Calculated properties

crystal & case & method & remark & (-1/-2) charge transition level above the VBM of In0.5Ga0.5As [eV] & E_CBM(In0.5Ga0.5As) − ε(-1/-2) [eV] & -1/-2 CTL referenced to the VBM of amorphous Al2O3 [eV] & E_CBM(a-Al2O3) − ε(-1/-2) [eV] \\
\hline
a Ga vacancy near the interface of Al2O3 on In0.5Ga0.5As(110) & 5.0 Å into the In0.5Ga0.5As from interface 1, the upper (110) face of In0.5Ga0.5As against Al2O3, at a site bonded to 4 As & DFT-HSE06 & one site in one model; a metastable level; not converged with the cell's size; this method missed its lab check & 0.17 & 0.35 & 4.23 & 1.21 \\